{"compound": "Hf2NbO8Zr", "space_group": "Pmm2", "system": "-0.8% (001) biaxial strain", "method": "DFT (LDA)", "remark": "doubtful", "near-Fermi-level density of states (DOS, window half-width ≈ 0.4 eV) [states/eV per atom]": 0.311}
{"compound": "ordered Ga1.5Al0.5NAs", "space_group": "Cm", "system": "cell parameters taken from Ga3AlN2P2", "method": "DFT (r2SCAN)", "near-Fermi-level density of states (DOS, window half-width ≈ 0.2 eV) [states/eV per atom]": 0.020}
{"compound": "LaY2LuO6", "space_group": "Pm", "method": "DFT (r2SCAN)", "remark": "doubtful: it includes the strain energy of another functional's geometry", "formation enthalpy [eV per atom]": -3.76}
{"compound": "FeS4Sb", "space_group": "Cm", "method": "DFT (LDA)", "total magnetic moment per atom [μ_B/atom]": 0.00}
{"compound": "MoNb", "space_group": "Cmm2", "system": "-0.5% (001) biaxial strain", "method": "DFT (r2SCAN)", "cell parameter a [Å]": 3.198, "unit-cell parameter b [Å]": 4.560, "unit-cell parameter c [Å]": 13.68, "D_calc [g/cm3]": 9.433, "average nearest-neighbor distance [Å]": 2.747, "shortest Mo–neighbor distance in the first coordination shell [Å]": 2.688}
{"compound": "InGaAl2N4", "space_group": "Pm", "method": "BLYP", "cell volume per atom [Å³ per atom]": 12.7}
{"compound": "LaO6Pb2Ta", "space_group": "P4/mmm", "method": "DFT (r2SCAN)", "remark": "doubtful", "hole effective mass mh* harmonically averaged over directions [m_0]": 0.632}
{"compound": "Co2NiW3", "space_group": "P-3m1", "method": "DFT-PBE", "cell volume per atom [Å³ per atom]": 13.3}
{"compound": "ThRh2", "space_group": "P63/mmc", "method": "DFT-PBEsol", "near-Fermi-level density of states (DOS, window half-width ≈ 0.2 eV) [states/eV per atom]": 0.262}
{"compound": "GaSbSe2Te", "system": "2D sheet", "method": "PW91", "remark": "doubtful", "CBM depth below vacuum [eV]": 5.18}
{"compound": "CaCoHg", "space_group": "Pmc2_1", "method": "DFT-PBE", "calculated E_CBM − E_VBM over the mesh k-points only (may exceed the true Eg, taken as 0 if below 0.1 eV) [eV]": 0.00}
{"compound": "KMgNiO6I", "space_group": "P312", "system": "+3.6% biaxial strain in the (0001) plane", "method": "PBEsol+U", "total magnetic moment per atom [μ_B/atom]": 0.20}